Computed values

Calculations on N2 Si1 Zn1 (P2₁/c, #14) (-1.5% (001) biaxial strain) with DFT-PBE yield an average volume per atom of 10.9 Å³ per atom.

Calculations on Ag2 F1 Fe1 O2 (C2/m, #12) with DFT-r2SCAN yield a maximum spin magnetic moment on a single atom of 4.060 Bohr magnetons.

With SevenNet-0 (machine-learned potential), we obtain for Ge1 Mg1 O2 (Pmn2₁, #31) (remark: doubtful: it relaxed to a cell whose proportions differ from the given one's by over 8%) an average volume per atom of 17.7 Å³ per atom.

When LaPb3 (Pm-3m) is measured, the band gap is 0 eV (Cu3Au type, a metal, no gap). With rSCAN, we obtain for L12 LaPb₃ a calculated band gap of 0.00 eV.

With DFT-PBE, we obtain for SbTaN2O (Fmmm) a hole effective mass (harmonic mean over directions) of 0.157 m0.

Calculations on HfGeO4 (Cmmm) (-2.4% biaxial strain in the (010) plane) with HSE06@PBE yield a calculated band gap of 3.80 eV.

Calculations on NaSn2 (Fmmm) with DFT-PBE yield a calculated band gap of 0.00 eV.

Calculations on MoAs (P63/mmc) with SevenNet-0 (machine-learned potential) yield an average volume per atom of 16.5 Å³ per atom.

Calculations on Fe4 Pd1 (Fmmm, #69) with DFT-PBEsol yield a magnetic moment per atom of 2.01 Bohr magnetons per atom.

Calculations on ordered Cd₀.₅Zn₀.₅S₀.₇₅Se₀.₂₅ (P3m1, #156) with PET-OMat-S (machine-learned potential) yield a lowest Γ-point phonon frequency excluding acoustic modes (imaginary reported as negative) of 36.02 1/cm.

With GFN1-xTB (tight binding), we obtain for Ti5SiN8 (F-43m) (-2% biaxial strain in the (001) plane) an E_strain of 6.725 meV/atom and an average of the two in-plane principal stresses (tension taken as positive) of -6.091 GPa.

Calculations on ordered Ga₀.₄Al₀.₆Sb₀.₈As₀.₂ (R3m, #160) with PET-OMAD-S (machine-learned potential) yield an average volume per atom of 27.6 Å³ per atom.